compound; system; theory; remark; result
α-quartz SiO2; F_O–V_O pair, total magnetic moment 0 μB for q = +3 and 1 μB for q = +2, metastable configuration at q = +3; HISS; "one charge is never the lowest (negative U); the pair isn't bound at some charges; an unsure charge correction; other motions may carry the capture; the carrier changes its orbital on the way; one vibration describes it poorly; such barriers missed their lab check, and real ones can be far lower"; non-radiative electron-capture barrier by Marcus theory, starting from charge state +3 1.48 eV
elementary step CH3OH* → CH2OH* + H* on Mo(321) precovered with 2.4 cyclopentadienyl groups per nm²; supercell area of 1.67 nm²; RPBE//rev-vdW-DF2; "the layer has a lower arrangement that the search missed; any barrier to entering the layer is left out"; transition-state level on the energy profile, with the gas-phase reactant as zero 1.31 eV
Ga-substituted InSb (F-43m, 3.12% Ga occupancy on the In site, 4.5×10²⁰ cm⁻³); neutral dopants in a periodic supercell, lattice constants fixed at the undoped r2SCAN+rVV10 values, without SOC; LAK on r2SCAN geometries; not checked against measurements; "energy shift of the top of the valence band on doping, with the cores of the host atoms lined up -0.006 eV; remaining spectral weight at the top of the valence band 99 %; gallium character of the valence band edge 0.4 %; CBM shift upon doping, with host-core alignment -0.051 eV; spectral weight retained by the conduction band edge 98 %; fraction of the conduction band edge state on gallium 2.6 %"
Nb(110) slab, initially bare, with I surface coverage of 13.0 atoms per square nanometre; reaction I(g) → I(surface), 0.92 nm² supercell; r2SCAN+rVV10; "this method missed its lab check; a rebuilt layer, which a real surface needn't reach"; avg. reaction energy, zero to current coverage -2.84 eV
amorphous In-Ga-Zn oxide (In:Ga:Zn = 1:1:2); "Zn atom (with a share of the trapped electrons; neighbours O at 1.96, 2.03 and 2.06 Å; nearest metal Zn at 2.50 Å; 1.63 Å from the defect) at an O vacancy (charge 0; the missing O was bonded to 1 In and 2 Zn; nearest metals Zn at 1.6 Å, Zn at 1.6 Å, In at 2.1 Å, Zn at 2.8 Å and In at 3.0 Å)"; r2SCAN ΔSCF; "not checked against measurements; a learned potential made the glass"; XPS chemical shift ΔE_b of the Zn 2p level relative to its mean in the defect-free film -0.18 eV
amorphous oxide of In and Ga in the atomic ratio 1:2; "O atom (bonded to 2 In and 2 Ga; to 1 In and 2 Ga without the defect; 3.36 Å from the defect) at interstitial H (charge +1; as a hydroxyl; nearest metals Ga at 2.5 Å, In at 2.6 Å, Ga at 2.7 Å, Ga at 2.8 Å and In at 3.2 Å)"; r2SCAN meta-GGA; "not checked against measurements; a learned potential made the glass; without the cell's charged background, about 0.2 eV higher per unit of positive charge; with the core hole its sign may differ"; "initial-state chemical shift of the O 1s binding energy from its mean in the defect-free film 0.38 eV; initial-state ΔBE(O 1s) vs. the same atom without the defect 0.17 eV"
clean cubic TaN(100) in a distorted geometry; C atom (bonded to 3 H and C) of intact adsorbed Pt(MeCp)Me3, surface coverage 0.65 nm⁻²; r2SCAN on r2SCAN+rVV10 geometries; "the thin slab distorts; the surface is metastable, as it has a lower form; partly dissociated, with a bond stretched by over 18%; the hole is probably overscreened in this small cell"; "final-state Bader charge of C, including the core-hole charge -1.13 e; adsorbate Bader electron gain in the core-hole state (overstates charge transfer) 0.43"
polar orthorhombic HfO2 (space group 29) with cation-site Gd at 12.5% and compensating O vacancies on 3.12% of the O sublattice; on a (001) polar-phase template at +2% epitaxial strain, in its own energetically favored orientation, one Hf28Gd4O62 quasirandom configuration; r2SCAN+rVV10; not checked against measurements; "pseudocubic lattice parameter, shortest axis 5.010 Å; b_pc (a_pc ≤ b_pc ≤ c_pc) 5.166 Å; length of the longest pseudocubic cell edge 5.361 Å"
a-InGaZnO (In:Ga:Zn = 10:1:1); "Zn atom (bonded to 4 O; 3.68 Å from the defect) at an O vacancy holding two H (charge 0; as two H on metals; the missing O was bonded to 2 Ga and 1 Zn; nearest metals Ga at 1.6 Å, Ga at 2.1 Å, Zn at 2.1 Å, Ga at 3.2 Å and In at 3.5 Å)"; HSE06 on r2SCAN geometries; "such values missed their lab check; a learned potential made the glass; includes a lasting rearrangement of the glass"; ⁶⁷Zn quadrupolar coupling constant C_Q 23.0 MHz
bare Ru(0001) slab; Hf atom (bonded to 4 O, and to Ru of the surface) of intact adsorbed Hf(OtBu)4, surface coverage 0.63 nm⁻²; RPBE ΔSCF on r2SCAN+rVV10 geometries; "not checked against measurements; less sure for a transition metal in a compound"; core-level Hf 4f7/2 binding-energy shift (relative to Hf bonded to 4 O in gaseous Hf(OtBu)4, after adding the adsorbate-free surface's work function) -0.69 eV
substrate-free Hf0.5Zr0.5O2 film 6 cation layers thick, cut parallel to the (101) plane of the tetragonal P42/nmc crystal; indexed on a 3.6 × 3.6 × 5.2 Å cell, Hf and Zr in alternate planes, bare, doped with 1 La for Hf and 1 F for O per 45 Å² cell, dopants in the second cation layer; r2SCAN+rVV10; "this method missed its lab check; includes a move of the F to the surface; the doped film is only metastable with the dopants in the middle"; La segregation energy with respect to the middle of the slab (negative values favour segregation) -0.228 eV per La
aqueous [Cu(NH3)3(H2O)3]³⁺ ion; octahedral, S = 0; ωB97M-V/SMD//B3LYP-D4 with no outer waters; -; "net atomic charge of copper from intrinsic atomic orbitals 1.52 e; mean q_IAO per NH₃ ligand 0.40 e; mean IAO charge of the aqua ligands 0.10 e; IAO partial charge of the most positively charged hydrogen atom 0.459 e"
gaseous Re(O)Me; name: methyloxorhenium; binary-encounter-Bethe (BEB) theory on G0W0 levels//ωB97X-D3(BJ); not checked against measurements; "maximum total electron ionization cross section σ_max 11.0 Å²; E(σ_max) for electron-impact ionization 72 eV"
amorphous HfO2 on an amorphous SiO2 substrate; "O atom (bonded to 1 H at 1.01 Å, 1 Si at 1.65 Å and 1 Hf at 2.24 Å; bonded to the added H; 0.2 Å into the amorphous HfO2 from the interface) at interstitial H (charge +1; 0.1 Å into the amorphous SiO2 from the interface) in a stack"; HSE06 ΔSCF; "atoms' shifts narrowly missed their lab check; one small model of the interface"; O 1s chemical shift from the average binding energy in the bulk-like region of the amorphous HfO2 in the absence of the defect 2.68 eV
OH-bearing amorphous InGaZnO4 in reconstructed form, with HCl added at 5.2 per nm²; recoil ejection of H2O from the surface, kick to the intact H2O along the outward normal, no covalent anchoring, O sitting 1.08 Å lower than the highest atom, cell area 1.16 nm², 0 K; HSE06 on r2SCAN geometries; "not checked against measurements; a learned potential made the glass"; energy to remove a neutral H2O fragment to infinity without any relaxation 1.08 eV
a single Pd adatom on TiN(111), with a full layer of NH in the places of the next N; -; r2SCAN+rVV10; an idealized termination; "nearest-neighbour distance to N at the saddle point for the most facile hop 2.17 Å; height h at the TS of the most favorable hop, above the top atom of the clean surface 0.40 Å; Bader charge at the transition state for the most favourable hop 0.11 e; absolute Hirshfeld spin moment of the adatom at the saddle point of the easiest hop 0.00 μB"